Li3As (space group Fm-3m), (110) surface, 6.5 Å film | HSE03 | theoretical smallest direct gap 1.154 eV
brookite TiO2 (space group No. 61), (010) facet, 9.2 Å film | PBEsol | ionization potential 7.9 eV [measured: TiO2 (phase not stated): ionisation energy 7.3 eV]
RuTiO4 (space group No. 65), (010) facet, 10.0 Å film | PBE | density of states within about 0.2 eV of the Fermi level 0.479 states/eV per atom | spin polarisation near the Fermi level -21.15 % | largest spin moment on one atom 0.846 μB
TaWN2 (space group No. 25), neutral antisite tungsten on the tantalum sublattice (W_Ta), 32-atom cell | PBE | density of states within about 0.4 eV of the Fermi level 0.406 states/eV per atom
Be4SiGe3As4P4 (space group No. 8) | SevenNet-0 (machine-learned potential) | shear modulus (Hill average) 23.07 GPa | Young's modulus (Hill average) 62.19 GPa | highest zone-centre vibration of the computed cell 489.6 cm⁻¹
WZ AlAs, (10-10) facet, 13.8 Å film | PET-OMat-S (machine-learned potential) | surface energy 0.6 J/m2
ferroelectric LiNbO3, (11-20) facet, 5.1 Å film | PET-OMat-S (machine-learned potential) | surface energy 0.8 J/m2
BaLa2HfO6, (001) slab, about 9 Å thick (on the ordered crystal's own axes), with Y for the outermost La | PBEsol | ionization potential 4.8 eV
InBPAs (space group P3m1), (11-20) surface, 3.7 Å film | PBEsol | ionization potential 5.4 eV
Ga2TeSe (space group No. 187), bismuth atom occupying a tellurium lattice site (Bi_Te), 1 in 8 | r2SCAN+rVV10 (remark: doubtful: the moment doesn't fit the electron count, so bands are partly filled on this k-mesh) | theoretical gap between filled and empty levels 0.000 eV
Gd2O2Se (space group No. 164), (10-11) facet, 12.0 Å film | PBEsol | magnetic moment 2.8 μB/atom
WSeTe (space group No. 164), two-dimensional (2D) nanosheet, 4 layers | rev-vdW-DF2 | theoretical smallest direct gap 1.327 eV